{"formula": "Rh-Ni-Cu compound RhNi₃Cu₄", "sg": "I4/mmm, #139", "xc": "DFT-r2SCAN", "remark": "doubtful", "Voigt–Reuss–Hill shear modulus [GPa]": 59.07, "polycrystalline Young's modulus (Hill) [GPa]": 160.8, "C11 [GPa]": 231.8, "C12 [GPa]": 176.4, "C13 [GPa]": 171.8, "C33 [GPa]": 233.7}
{"formula": "BaZn2Si", "sg": "Cmcm", "xc": "DFT-HSE06", "N(E) within ~0.2 eV of E_F [states/eV per atom]": 0.199, "Voigt–Reuss–Hill shear modulus [GPa]": 30.71, "polycrystalline Young's modulus (Hill) [GPa]": 75.58, "ΔE relative to R3m [meV/atom]": -42.59, "Poisson's ratio ν_H in the Hill approximation": 0.231, "isotropic aggregate V_P [km/s]": 4.072}
{"formula": "Ag₄SnSiS₂Te₄", "sg": "Cm, #8", "xc": "DFT-HSE06", "theoretical band-gap energy [eV]": 0.78}
{"formula": "BaLi2Al", "sg": "Cmcm", "xc": "BEEF-vdW", "average volume per atom [A^3/atom]": 28.6}
{"formula": "C22H15I2O6P", "sg": "P1", "xc": "HSE06+D3(BJ)", "theoretical band-gap energy [eV]": 3.68}
{"formula": "Ba-Bi compound BaBi", "sg": "P6₃/mmc, #194", "xc": "vdW-DF-C09", "average volume per atom [A^3/atom]": 43.5}
{"formula": "Cu5Sn", "sg": "C2/m", "lab value": "Cu5Sn (phase not stated): band gap 0 eV (metallic, no gap)", "xc": "DFT-PBEsol", "theoretical band-gap energy [eV]": 0.00}
{"formula": "GaAl₄P₂As₃", "sg": "R3m, #160", "case": "+1.8% shear, axes [11-20] and [0001]", "xc": "GFN1-xTB (tight binding)", "ΔE vs. the undeformed cell [meV/atom]": 0.595, "σ_shear [GPa]": 0.486}